| Compound | Space group | Theory | Remark | Result |
|---|---|---|---|---|
| Ni2CuC2 | R-3m | r²SCAN+rVV10 | the magnetic order is undecided | largest atomic magnetic moment 0.82 Bohr magnetons; magnetization 0.00 T; Fermi-level spin polarization magnitude 0.00 %; energy of the lowest non-ferromagnetic order relative to the ferromagnetic state -2 meV per magnetic atom |
| CHPNF<sub>5</sub> | Pnma, orthorhombic | HSE06+D3 | - | ΔE<sub>f</sub> -1.73 eV/atom |
| Cr<sub>6</sub>SbSe<sub>5</sub> | P-62m, hexagonal | r²SCAN+rVV10 | - | energy of the FM state above the lowest magnetic order (collinear or noncollinear) 0.0 meV per magnetic atom |
| Ir<sub>3</sub>La<sub>5</sub>Ba | Pbca, orthorhombic | r2SCAN meta-GGA | - | ΔE<sub>f</sub> -0.65 eV/atom |